In1 Ni2 Sb1 (Pmn2₁, no. 31) was studied in GGA-PBEsol, where its density of states N(E) averaged over approximately EF ± 0.2 eV equals 0.381 states/eV per atom.
The (110) surface of SnGe (F-43m) (4.3 Å film, hydrogen-capped) was studied in GGA-PBEsol, where its surface energy referenced to the bulk and molecular H₂ equals 0.412 J/m^2.
Within GGA-PBEsol, sodium substituting for hafnium in Hf2 N4 Nb1 Ta1 (P6̄m2, no. 187) (1 in 8) is found to have a density of states N(E) averaged over approximately EF ± 0.4 eV of 0.286 states/eV per atom.
The (110) surface of InTiF4 (P-43m) (7.2 Å film) was studied in GGA-PBE (remark: doubtful: it includes the strain energy of another functional's geometry), where its specific surface energy equals 0.02 J/m^2.
Within PW91, a (101̄0)-oriented hexagonal CdTe surface (4.0 Å film) is found to have a CBM depth below vacuum of 3.65 eV. When CdTe (zinc blende, F-43m) is measured, the electron affinity is 4.28 eV (300 K).
Li1 Na1 O8 Ti4 (F4̄3m, no. 216) was studied in GGA-PBEsol, where its computed electronic band gap equals 0.00 eV.
BeZnS2 (P-4m2) was studied in GGA-PBE, where its static εr equals 8.5.
Within r²SCAN, a (110)-oriented Al1 Co1 Cu1 surface (F4̄3m, no. 216) (9.7 Å film) (remark: doubtful) is found to have a work function φ of 4.30 eV.
Within GGA-PBE, tin substituting for gallium (site 4 of 5) in Al1 As1 Ga5 Sb5 (Cm, no. 8) (10% Sn) is found to have a computed HOMO-LUMO energy gap ΔEHL of 0.000 eV.
The (001) surface of TaSTe (I-4m2) (15.7 Å film) was studied in vdW-DF2 (remark: doubtful: it includes the strain energy of another functional's geometry), where its specific surface energy equals 0.14 J/m^2.
Within GGA-PBEsol, a neutral helium interstitial defect in low cristobalite (SiO₂) (24-atom cell, Si-rich) is found to have an energy of formation of 0.21 eV.
Within GGA-PBEsol, a (100)-oriented Ir1 Sc1 Si3 surface (I4mm, no. 107) (6.1 Å film) is found to have a work function φ of 4.49 eV.